{"compound": "wurtzite silicon carbide", "system": "neutral V_Si center, Si-rich conditions", "method": "r²SCAN", "unrelaxed formation energy E_f [eV]": 8.39, "change in total magnetic moment [Bohr magnetons]": 0.0}
{"compound": "BiInO2", "space_group": "P63/mmc", "system": "neutral O vacancy, O-rich", "method": "r²SCAN", "unrelaxed formation energy E_f [eV]": 4.09}
{"compound": "Li8TaNb7O24", "space_group": "R3", "system": "neutral Nb vacancy, site 9b at 0.17 0.83 0.11, Nb-rich", "method": "r²SCAN", "unrelaxed formation energy E_f [eV]": 19.62, "change in total magnetic moment [Bohr magnetons]": 1}
{"compound": "trigonal BaZn3(BO3)2F2", "space_group": "#147", "system": "neutral V_O center, O-rich conditions", "method": "r²SCAN", "unrelaxed formation energy E_f [eV]": 6.30, "change in total magnetic moment [Bohr magnetons]": 0.0}
{"compound": "tetragonal ordered Hf0.5Ti0.5O2", "space_group": "#88", "system": "neutral V_Hf center, Hf-rich conditions", "method": "r²SCAN", "unrelaxed formation energy E_f [eV]": 19.60, "change in total magnetic moment [Bohr magnetons]": 2}
{"compound": "GeSi7O16", "space_group": "P3121", "system": "neutral O vacancy, site 6c at 0.06 0.85 0.28, O-rich", "method": "r²SCAN", "unrelaxed formation energy E_f [eV]": 5.48, "change in total magnetic moment [Bohr magnetons]": 0.0}
{"compound": "Mg2AsN3", "space_group": "Cmc21", "system": "neutral N vacancy, site 4a at 0 0.37 0.87, N-rich", "method": "r²SCAN", "unrelaxed formation energy E_f [eV]": 2.66, "change in total magnetic moment [Bohr magnetons]": 1}
{"compound": "Zr4Ta2C5", "space_group": "C2/m", "system": "neutral C vacancy, site 4h at 0 0.16 0.5, C-rich", "method": "r²SCAN", "unrelaxed formation energy E_f [eV]": 2.39, "change in total magnetic moment [Bohr magnetons]": 0.0}
{"compound": "Ti2GaC MAX phase", "system": "neutral V_Ti center, Ti-rich conditions", "method": "r²SCAN", "unrelaxed formation energy E_f [eV]": 5.82, "change in total magnetic moment [Bohr magnetons]": 0.0}
{"compound": "cubic Co21Ge2B6", "space_group": "#225", "system": "neutral V_Co center, 4a site (0, 0, 0), Co-rich conditions", "method": "r²SCAN", "unrelaxed formation energy E_f [eV]": 1.10, "change in total magnetic moment [Bohr magnetons]": -0.6}
{"compound": "trigonal Fe7Co2", "space_group": "#164", "system": "neutral V_Fe center, 1a site (0, 0, 0), Fe-rich conditions", "method": "r²SCAN", "unrelaxed formation energy E_f [eV]": 1.97, "change in total magnetic moment [Bohr magnetons]": -1.5}
{"compound": "rhombohedral ordered Ga0.5Al0.5As0.5P0.5", "space_group": "#160", "system": "neutral V_Ga center, Ga-rich conditions", "method": "r²SCAN", "unrelaxed formation energy E_f [eV]": 4.88}
{"compound": "tetragonal SrMg3SiN4", "space_group": "#88", "system": "neutral V_Sr center, Sr-rich conditions", "method": "r²SCAN", "unrelaxed formation energy E_f [eV]": 6.41}
{"compound": "trigonal ScHf3C2S2", "space_group": "#156", "system": "neutral V_Sc center, Sc-rich conditions", "method": "r²SCAN", "unrelaxed formation energy E_f [eV]": 5.08, "change in total magnetic moment [Bohr magnetons]": 0.0}
{"compound": "tetragonal Cd3BeTe4", "space_group": "#121", "system": "neutral V_Te center, Te-rich conditions", "method": "r2SCAN+rVV10", "unrelaxed formation energy E_f [eV]": 4.12, "change in total magnetic moment [Bohr magnetons]": 0.0}
{"compound": "trigonal LaYPd2Ga2", "space_group": "#164", "system": "neutral V_Ga center, Ga-rich conditions", "method": "r²SCAN", "unrelaxed formation energy E_f [eV]": 1.81, "change in total magnetic moment [Bohr magnetons]": 0.0}